{"formula": "ZnGeN2", "sg": "R3m", "xc": "RPA@r2SCAN", "energy of formation [eV/atom]": -0.11}
{"formula": "ZnCoPb2O2Se2", "sg": "P3m1", "xc": "DFT-LDA", "remark": "not the ground state", "largest spin moment on one atom [μB]": 2.227}
{"formula": "PbGa2BaO6", "sg": "R-3", "xc": "HSE06 hybrid DFT", "remark": "without LO-TO splitting", "top optical phonon [cm-1]": 573}
{"formula": "Ni2Co2GeSi", "sg": "P4mm", "xc": "GGA-PBEsol", "elastic constant C13 [GPa]": 160.5, "elastic constant C33 [GPa]": 346.5, "elastic constant C44 [GPa]": 39.57, "largest spin moment on one atom [μB]": 0.360, "Poisson's ratio (Hill average)": 0.388}